First-principles data

| crystal | space group | system | method | remark | result |
|---|---|---|---|---|---|
| CrB-type MnB | - | (001) plane strained biaxially by +3%, remaining dimensions unchanged | PET-OMat-S (machine-learned potential) | - | strain energy 25.30 meV per atom; direction-averaged in-plane stress σ_ip (positive for tension) 14.94 GPa |
| PuAl3 | R-3m, No. 166 | uniaxial [11-20] strain of +1.2% | MACE-MPA-0 (machine-learned potential) | not the ground state | strain energy 0.869 meV per atom; axial stress under uniaxial loading (tensile positive) 1.173 GPa |
| Ca2MgRhO6 | R-3 | -1.2% biaxial strain in the (0001) plane | PET-OMat-S (machine-learned potential) | not the ground state | strain energy 2.793 meV per atom; direction-averaged in-plane stress σ_ip (positive for tension) -3.148 GPa |
| ZnCN2 | R-3m, No. 166 | +2% [1-100] uniaxial strain, lateral dimensions fixed | vdW-DF2 | - | strain energy 1.992 meV per atom; axial stress under uniaxial loading (tensile positive) 2.261 GPa |
| ordered Sn0.5Si3.5Ge3C | R3m, No. 160 | +0.8% isotropic strain within the (0001) plane | PET-OMat-S (machine-learned potential) | - | strain energy 1.361 meV per atom; direction-averaged in-plane stress σ_ip (positive for tension) 1.386 GPa |
| Ir4AgCu | Amm2, No. 38 | uniaxial [010] strain of -1.2% | MACE-MPA-0 (machine-learned potential) | - | strain energy 1.216 meV per atom; axial stress under uniaxial loading (tensile positive) -2.330 GPa |
| ordered AgInSe1.25S0.75 | P1, No. 1 | (001) plane strained biaxially by +2%, remaining dimensions unchanged | r²SCAN | - | strain energy 7.320 meV per atom; direction-averaged in-plane stress σ_ip (positive for tension) 2.163 GPa |
| CdTl4P4Se | R3m, No. 160 | uniaxial [1-100] strain of +2.4% | PBEsol | - | strain energy 3.057 meV per atom; axial stress under uniaxial loading (tensile positive) 1.540 GPa |
| MgRuCo2C | P4/mmm | -1.5% biaxial strain in the (001) plane | r²SCAN | doubtful | strain energy 7.071 meV per atom; direction-averaged in-plane stress σ_ip (positive for tension) -6.757 GPa |
| Cd5Zn2Se7 | R3m, No. 160 | +1.5% isotropic strain within the (0001) plane | Stillinger-Weber (force field) | - | strain energy 4.420 meV per atom; direction-averaged in-plane stress σ_ip (positive for tension) 1.776 GPa |
| NbW4Mo5 | P4/mmm, No. 123 | uniaxial [001] strain of -2% | PET-MAD-S 1.6 (machine-learned potential) | - | strain energy 5.497 meV per atom; axial stress under uniaxial loading (tensile positive) -5.447 GPa |
| Li3N | P6/mmm | -1% biaxial strain in the (0001) plane | r²SCAN | - | strain energy 1.167 meV per atom; direction-averaged in-plane stress σ_ip (positive for tension) -1.740 GPa |
| ordered CdS0.4Se0.6 | I4/mmm, No. 139 | -3.6% [001] uniaxial strain, lateral dimensions fixed | PET-OMat-S (machine-learned potential) | - | strain energy 11.62 meV per atom; axial stress under uniaxial loading (tensile positive) -4.905 GPa |
| TlVF8 | Amm2, No. 38 | uniaxial [001] strain of +2% | r²SCAN | - | strain energy 0.350 meV per atom; axial stress under uniaxial loading (tensile positive) 0.577 GPa |
| Hf2NbSe3Te3 | P3m1, No. 156 | +2% isotropic strain within the (0001) plane | r2SCAN+rVV10 | doubtful | strain energy 7.504 meV per atom |
| Y2FeAu | P4/mmm, No. 123 | (001) plane strained biaxially by +1.5%, remaining dimensions unchanged | SevenNet-0 (machine-learned potential) | - | strain energy 3.931 meV per atom; direction-averaged in-plane stress σ_ip (positive for tension) 1.832 GPa |
| Sn3Zr2SSe9 | P3m1, No. 156 | uniaxial [11-20] strain of +1.5% | r2SCAN+D3(BJ) | - | strain energy 1.824 meV per atom; axial stress under uniaxial loading (tensile positive) 1.532 GPa |
| C2Cl4N3P | Cmcm | +0.75% biaxial strain in the (010) plane | r2SCAN+D3(BJ) | - | strain energy 0.132 meV per atom; direction-averaged in-plane stress σ_ip (positive for tension) 0.139 GPa |
| W4BC | P2/c, No. 13 | +1.5% isotropic strain within the (100) plane | CHGNet 0.3.0 (machine-learned potential) | - | strain energy 2.978 meV per atom; direction-averaged in-plane stress σ_ip (positive for tension) 2.483 GPa |
| Te | P3121, No. 152 | [11-20], [1-100] shear strain component = +1.8% | MS-B86bl | - | strain energy 0.418 meV per atom; τ 0.220 GPa |
| Pd6AuCu2Sn3 | Pmmm | -2.25% biaxial strain in the (010) plane | SevenNet-0 (machine-learned potential) | - | strain energy 7.276 meV per atom; direction-averaged in-plane stress σ_ip (positive for tension) -3.345 GPa |
| Li2Ti7Nb6O30 | P3, No. 143 | uniaxial [1-100] strain of -3% | r²SCAN | - | strain energy 5.274 meV per atom; axial stress under uniaxial loading (tensile positive) -4.870 GPa |
| LiNbO3-type LiTaO3 | - | +2% [1-100] uniaxial strain, lateral dimensions fixed | r²SCAN | - | strain energy 2.777 meV per atom; axial stress under uniaxial loading (tensile positive) 4.612 GPa |
| VPdAu | Pmmm, No. 47 | uniaxial [001] strain of +1% | PET-OMat-S (machine-learned potential) | - | strain energy 0.804 meV per atom; axial stress under uniaxial loading (tensile positive) 1.643 GPa |
| Nb2MoTe6 | C2/m, No. 12 | -1% isotropic strain within the (100) plane | rev-vdW-DF2 | - | strain energy 1.710 meV per atom; direction-averaged in-plane stress σ_ip (positive for tension) -0.920 GPa |
| Ti3Cu4 | I4/mmm, No. 139 | uniaxial [001] strain of -2.4% | EAM (force field) | - | strain energy 1.056 meV per atom; axial stress under uniaxial loading (tensile positive) -1.052 GPa |
| K4Au2PBi | Amm2, No. 38 | uniaxial [100] strain of -2% | PET-OMAD-S (machine-learned potential) | - | strain energy 0.518 meV per atom; axial stress under uniaxial loading (tensile positive) -0.218 GPa |
| Ga4AlN2As3 | R3m, No. 160 | +2% [1-100] uniaxial strain, lateral dimensions fixed | SevenNet-l3i5 (machine-learned potential) | - | strain energy 2.137 meV per atom; axial stress under uniaxial loading (tensile positive) 1.722 GPa |
| Pb3SnS4 | C2/c | -1% uniaxial strain along [001] | PBEsol | - | strain energy 0.506 meV per atom; axial stress under uniaxial loading (tensile positive) -0.591 GPa |
| ordered Ga0.6Al0.4As | I-4m2, No. 119 | +3% [100] uniaxial strain, lateral dimensions fixed | PET-MAD-S 1.6 (machine-learned potential) | - | strain energy 7.642 meV per atom; axial stress under uniaxial loading (tensile positive) 3.541 GPa |
| KIn2TiCl6 | R3, No. 146 | -3% [1-100] uniaxial strain, lateral dimensions fixed | PET-OMat-S (machine-learned potential) | - | strain energy 2.150 meV per atom; axial stress under uniaxial loading (tensile positive) -0.751 GPa |
| ordered Sn0.5Ge0.5Se0.125S0.125Te0.75 | P-1, No. 2 | (001) plane strained biaxially by +2.4%, remaining dimensions unchanged | r²SCAN | - | strain energy 11.74 meV per atom; direction-averaged in-plane stress σ_ip (positive for tension) 2.709 GPa |